{"compound": "monoclinic ordered PtNiGe₀.₅Si₁.₅", "space_group": "Pm", "system": "(100)-plane biaxial strain: +0.8%", "method": "PET-OMat-S (machine-learned potential)", "volume per atom [Å^3/atom]": 14.3}
{"compound": "monoclinic WSSe", "space_group": "Cm", "method": "vdW-DF-cx", "volume per atom [Å^3/atom]": 19.1}
{"compound": "orthorhombic PtCoNi₂B₂", "space_group": "Fmm2", "method": "MACE-MPA-0 (machine-learned potential)", "volume per atom [Å^3/atom]": 9.7}
{"compound": "monoclinic RuCoSn₂", "space_group": "P2₁", "system": "(010)-plane biaxial strain: -0.5%", "method": "SevenNet-0 (machine-learned potential)", "volume per atom [Å^3/atom]": 16.9}